crystal	space group	system	theory	remark	result
As2 Cr1 La1 (11-20)	R-3m, rhombohedral	film thickness 6.0 Å	HSE06	-	electron work function 3.65 eV
Hf1 Se4 Ti1	P2/m, monoclinic	-	optPBE-vdW	-	atomic volume 24.6 Å³/atom
Mg1 O4 Ru1 (001)	P2/c, monoclinic	film thickness 10.1 Å	HSE06	doubtful	electron affinity χ 6.13 eV
Mn2CoZn	P4mm	(110) surface, 6.0 Å film	r²SCAN	doubtful: it includes the strain energy of another functional's geometry	surface energy 1.60 J/m^2